SnO [Cmce] | r2SCAN+rVV10 | spontaneous polarisation 0.0 μC/cm²
Ag2ZnF5 [Cc] | r2SCAN meta-GGA | spontaneous polarisation 20.2 μC/cm² | switching barrier upper bound 14.8 meV/atom | ideal switching field upper bound 16.0 MV/cm | non-polar reference's energy above the crystal 14.8 meV/atom
InTiF₅ [Immm, No. 71] | r2SCAN+U | spontaneous polarisation 0.0 μC/cm²
SrCo₂V₂O₈ (strontium cobalt vanadate) [I4₁cd, No. 110] | r2SCAN+U | spontaneous polarisation 8.5 μC/cm² | switching barrier upper bound 1.5 meV/atom
LaInGeS₄ [P2₁, No. 4] | r2SCAN+rVV10 | spontaneous polarisation 3.8 μC/cm² | switching barrier upper bound 5.2 meV/atom | polar well depth upper bound 5.2 meV/atom | ideal switching field upper bound 13.5 MV/cm | non-polar reference's energy above the crystal 5.2 meV/atom
Sr₂YCu₂AlO₇ [Ima2, No. 46] | r2SCAN meta-GGA | spontaneous polarisation 25.1 μC/cm² | switching barrier upper bound 72.0 meV/atom | polar well depth upper bound 72.0 meV/atom | ideal switching field upper bound 57.6 MV/cm | non-polar reference's energy above the crystal 72.0 meV/atom
KHTeOF₄ [P2₁, No. 4] | r2SCAN meta-GGA | spontaneous polarisation 11.0 μC/cm² | switching barrier upper bound 14.0 meV/atom | polar well depth upper bound 14.0 meV/atom | ideal switching field upper bound 21.0 MV/cm | non-polar reference's energy above the crystal 14.0 meV/atom
Pb₅ZrTi₄O₁₅ (PZT 20/80) [Cmm2, No. 35] | r2SCAN meta-GGA | spontaneous polarisation 104 μC/cm² | switching barrier upper bound 36.6 meV/atom | polar well depth upper bound 36.6 meV/atom | ideal switching field upper bound 6.4 MV/cm | non-polar reference's energy above the crystal 36.6 meV/atom [experiment: PbZr0.2Ti0.8O3 (alloy, P4mm): spontaneous polarisation 105 μC/cm² (along c, remanent polarisation, strained epitaxial film on SrRuO3/SrTiO3(001))]
CaFe₄(PO₄)₄ [P1, No. 1] | r2SCAN+U | spontaneous polarisation 4.0 μC/cm²
CoSnO₃ (cobalt metastannate) [R3c, No. 161] | r2SCAN+U | spontaneous polarisation 67.7 μC/cm² | switching barrier upper bound 86.6 meV/atom
KZn(BH₄)₃ [R3, No. 146] | r2SCAN meta-GGA | spontaneous polarisation 0.0 μC/cm² | switching barrier upper bound 0.2 meV/atom | polar well depth upper bound 0.2 meV/atom | non-polar reference's energy above the crystal 0.2 meV/atom
Ba2LaInS5 [Cmc21] | r2SCAN+rVV10 | spontaneous polarisation 29.2 μC/cm² | switching barrier upper bound 71.6 meV/atom | polar well depth upper bound 71.6 meV/atom | ideal switching field upper bound 45.4 MV/cm | non-polar reference's energy above the crystal 71.6 meV/atom
Ca₂MgAs₂ [Cmc2₁, No. 36] | r2SCAN+rVV10 | spontaneous polarisation 13.2 μC/cm² | switching barrier upper bound 71.4 meV/atom | polar well depth upper bound 71.4 meV/atom | ideal switching field upper bound 63.3 MV/cm | non-polar reference's energy above the crystal 71.4 meV/atom
InGaCr₂O₆ [R3, No. 146] | r2SCAN+U | spontaneous polarisation 84.3 μC/cm² | switching barrier upper bound 102 meV/atom | polar well depth upper bound 102 meV/atom | ideal switching field upper bound 28.7 MV/cm | non-polar reference's energy above the crystal 102 meV/atom
Ga₂CrVO₆ [R3, No. 146] | r2SCAN+U | spontaneous polarisation 93.0 μC/cm² | switching barrier upper bound 127 meV/atom
Rb₃SmP₂S₈ [P2₁, No. 4] | r2SCAN+rVV10 (remark: 4f levels left out) | spontaneous polarisation 5.0 μC/cm² | switching barrier upper bound 4.4 meV/atom | polar well depth upper bound 4.4 meV/atom | ideal switching field upper bound 8.4 MV/cm | non-polar reference's energy above the crystal 4.4 meV/atom